## α-cristobalite SiO2(101) slab with single (Q3) silanols at a coverage of 4.9 nm⁻², C atom (in C6H14NSi; bonded to 2 H and 2 C; one of 2 alike) of the adsorbed product of the step O-H* + SiMe3(NC4H8) → O-SiMe2(NC4H8)* + CH4, coverage = 0.61/nm2
r²SCAN ΔSCF on r²SCAN+rVV10 geometries results
remark: its lab check passed, but had no case like this; the product may have lower forms
C 1s core ionization energy (relative to the vacuum level of the surface with no adsorbate, calibrated using one experimental peak): 290.41 eV

## bare Si(100), with buckled dimers (p(2×2)), C atom (bonded to 3 H and Si; one of 6 alike) of intact adsorbed SiMe3(NHSiMe3), coverage 0.85 per nm²
HSE06 ΔSCF on r²SCAN+rVV10 geometries results
remark: its lab check passed, but had no case like this; at best metastable, as a reacted form is lower
C 1s core ionization energy (relative to the vacuum level of the surface with no adsorbate, calibrated using one experimental peak): 289.43 eV

## Ru(0001) surface with a 1/4 ML p(2×2) oxygen adlayer in hcp hollow sites, C atom (bonded to 2 H, N and C) of intact adsorbed BuNH2, coverage = 0.99/nm2
RPBE ΔSCF on r²SCAN+rVV10 geometries results
remark: its lab check passed, but had no case like this
C 1s XPS peak position on a Fermi-referenced binding-energy scale calibrated with one measured line: 285.64 eV

## bare NiAl(110) surface, C atom (bonded to 3 H and C; one of 4 alike) of intact adsorbed SiH3(NiPr2), coverage = 1.08/nm2
RPBE ΔSCF on r²SCAN+rVV10 geometries results
remark: its lab check passed, but had no case like this; partly dissociated, with a bond stretched by over 18%; the hole is probably overscreened in this small cell
C 1s XPS peak position on a Fermi-referenced binding-energy scale calibrated with one measured line: 284.64 eV